First-principles data

* rhombohedral AuCsTe (R-3c): HSE06 calculated energy gap 2.51 eV